crystal & symmetry & case & method & electron affinity [eV] \\
\hline
Al$_2$S$_3$(100) surface & C2/m, No. 12 & film thickness 14.9 Å & DFT-PBEsol & 4.50 \\